{"compound": "SbAsP6", "space_group": "R3", "method": "r²SCAN+D3(BJ)", "remark": "doubtful: it includes the strain energy of another functional's geometry", "AsP3–SbP3 mixing energy (R3 endmembers as reference) [meV/atom]": 8.794}